1. LiAlO2 in I41/amd: evGW0@r2SCAN theoretical smallest direct gap 9.772 eV
2. Cu2ZnSnS3Se in P1, +2% uniaxial strain along [010], other dimensions held: HSE06 hybrid DFT theoretical smallest direct gap 1.136 eV